Q: What does AM05 give for Cd on the Nb site in LiNbO2 (P63/mmc) (1 in 8) (remark: doubtful: it includes the strain energy of another functional's geometry)?
A: The ΔE_sub is 6.12 eV.

Q: What does HSE06 give for the (100) surface of VHfTaC3 (I4mm) (7.8 Å film) (remark: doubtful: it includes the strain energy of another functional's geometry)?
A: The surface energy σ is 3.19 J/m².

Task: estimate the r2SCAN result for As on the O site in delafossite CuAlO2 (R-3m) (1 in 14).
Answer: total spin moment m_s of the cell 1 μ_B and largest atomic spin magnetic moment 0.209 μ_B

Task: estimate the vdW-DF3-opt2 result for the (100) surface of RbBaBr3 (Pmmn) (12.2 Å film) (remark: doubtful: it includes the strain energy of another functional's geometry).
Answer: surface energy σ 0.31 J/m²

Q: What does r2SCAN give for the (001) surface of pyrite-type GeN2 (Pa-3) (9.4 Å film)?
A: The surface energy σ is 1.89 J/m².

Q: What does PBEsol give for the (100) surface of Ti3Sb (I4/mcm) (10.4 Å film)?
A: The surface energy σ is 1.59 J/m².

Task: estimate the PBEsol result for W3Mo5 (Pmm2).
Answer: average DOS within approximately ±0.4 eV of the Fermi level 0.584 states/eV per atom, Voigt–Reuss–Hill shear modulus 135.9 GPa, Young's modulus E in the Hill approximation 353.6 GPa and polycrystalline Poisson's ratio ν (Hill average) 0.301

Q: What does PBEsol give for Pb on the Ga site in ordered Al0.75Ga0.25Sb0.75As0.25 (R3m) (1 in 4)?
A: The ΔE_sub is 1.13 eV.

Task: estimate the PBEsol result for Cs2GeF2Cl4 (I4/mmm).
Answer: V/N 27.6 Å³/atom

Task: estimate the LDA result for the (001) surface of Ni3Ge (Pmmn) (8.6 Å film) (remark: doubtful: it includes the strain energy of another functional's geometry).
Answer: surface energy σ 1.97 J/m²

Q: What does HSE06 give for the (11-20) surface of FeIr2Pd (R3m) (5.4 Å film) (remark: doubtful: it includes the strain energy of another functional's geometry)?
A: The surface energy σ is 2.19 J/m².

Q: What does HSE06 give for a neutral B interstitial defect in VGe2 (I4/mmm) (27-atom cell)?
A: The average DOS within approximately ±0.4 eV of the Fermi level is 0.323 states/eV per atom.